## amorphous SiO2 with 4.1 OH per nm², C atom (in C2H6NSn; bonded to 3 H and N; one of 2 alike) of the adsorbed product of the step O-H* + (O)2Sn(NMe2)2* → (O)3Sn(NMe2)* + HNMe2 (earlier: Sn(NMe2)4 binds at O-H and loses NMe2 as HNMe2, then the grafted group loses NMe2 as HNMe2 to another O-H), coverage 0.69 per nm²
HSE06 ΔSCF on r2SCAN+rVV10 geometries results
remark: not checked against measurements; one small patch, and a learned potential made the glass; the surface is metastable, as it has a lower form; the product may have lower forms
C 1s core-electron binding energy shift (ΔCEBE) relative to C attached to 3 H and one N in gaseous Sn(N(CH3)2)4: 0.36 eV